Simulation summary

F-terminated amorphous SiO<sub>2</sub> (4.1 F nm⁻²), surface Si atom (bonded to 3 O, and to Cl of the adsorbate; 3.3 Å below the adsorbate-free surface's top heavy atom) beside reacted MoOCl4 (split into Cl3MoO (on O) and Cl (on Si)), coverage = 0.69/nm2 by r²SCAN+rVV10 (remark: one small patch, and a learned potential made the glass; the surface is metastable, as it has a lower form; other products may be lower) → d<sub>min</sub>(Si–O) 1.61 Å, longest Si-O bond distance 1.62 Å, d(Si–Cl_ads) 2.04 Å